Computed values

crystal	case	functional	remark	result
amorphous InGaZnO4	In atom (bonded to 5 O; to 6 O without the defect; 2.33 Å from the defect) at an O vacancy (charge +2; the missing O was bonded to 1 In, 2 Ga and 1 Zn; nearest metals Ga at 2.2 Å, Ga at 2.2 Å, In at 2.3 Å, Zn at 2.7 Å and In at 3.3 Å)	r2SCAN	not checked against measurements; a learned potential made the glass; without the cell's charged background, about 0.2 eV higher per unit of positive charge; with the core hole its sign may differ	initial-state chemical shift of the In 1s binding energy from its mean in the defect-free film 0.45 eV; defect-induced initial-state shift in the In 1s binding energy of the same atom 0.41 eV
H-terminated Si(100)-(2×1) (one H per dimer atom)	C atom (in C5H6F3O2; bonded to H and 2 C) of reacted trifluoroacetylacetone (enol) (turned into C5H6F3O2 (with H from the slab, on Si)), adsorbed at a surface density of 0.85 × 10¹⁴ per cm²	r²SCAN on r²SCAN+rVV10 geometries	other products may be lower	net Bader charge of the carbon atom in the ground state -0.08 e; net Bader charge of the core-ionized carbon atom, core-hole charge included -1.23 e; Bader electrons gained by the adsorbate upon core-hole creation (overestimates the charge transfer) 0.10
the gas-phase dissociative electron attachment e⁻ + IrCl4 → IrCl3 + Cl⁻	-	B2GP-PLYP-D3(BJ)//ωB97X-D3(BJ)	not checked against measurements	thermochemical reaction threshold ΔE(0 K) -1.25 eV
appearance of F⁺ from gaseous ZrF4(CO) under electron impact (co-products: ZrF3(CO) + 2 e⁻)	-	ωB97M-V//ωB97X-D3(BJ)	not checked against measurements	thermochemical reaction threshold ΔE(0 K) 23.94 eV